DD-PBE0 on HSE06 geometries gives Ge on Ga's site next to Mg on Ga's site in β-Ga2O3 (C2/m) (charge +1, spin 1/2, on the Ga site with 4 O at a mean 1.84 Å and the Ga site with 6 O at a mean 2.00 Å, about C1 symmetry, nucleus: Ga with 4 O at 1.82 to 1.90 Å, 1.9 Å from the atom with the most spin, the lower in isotropic coupling's size of 2 such) (remark: the isotropic part lacks core polarization) an isotropic ⁶⁹Ga hyperfine coupling a of -55.7 MHz and an axial ⁶⁹Ga hyperfine coupling b (A∥ = a + 2b) of -0.72 MHz.